Simulation summary

We ran DFT (PBEsol) on a neutral Mn-on-Pt antisite in ZrMnPt2 (space group P4/mmm) (32-atom cell, from the pure elements) and found that its formation energy is 1.83 eV.

We ran vdW-DF2 on a (100) film of CaAuZn3 (about 8 Å thick, with Pt for the outermost Au) (remark: doubtful) and found that its density of states within about 0.2 eV of the Fermi level is 0.348 states/eV per atom.

We ran OFR2 on MoMnSc2O6 (space group R3, #146) and found that its calculated band gap is 0.00 eV.

When a neutral Al-on-As antisite in Ti6AlAs2 (space group P31m) (27-atom cell, from the pure elements) is calculated with rev-vdW-DF2 (remark: doubtful: it includes the strain energy of another functional's geometry), the formation energy is 2.23 eV.